Simulation summary

We ran r2SCAN on orthorhombic CeRhAl (Pnma, No. 62) and found that its modulus of rigidity (G) is 32.3 GPa, its elastic modulus (E) is 86.9 GPa, its Poisson's ratio σ is 0.35, its density is 7.56 g cm⁻³, its inverse volume compressibility is 92.7 GPa and its universal elastic anisotropy (A$_{U}$) is 0.32.

We ran r²SCAN shifted to the HSE06 gap on monoclinic LiAg$_{5}$F$_{8}$ (C2, No. 5) and found that its refractive index at 589 nm for light polarized along c is 0.84, its index of refraction for 589 nm light polarized perpendicular to the bc-plane is 1.14 and its index of refraction along b at a wavelength of 589 nm is 1.32.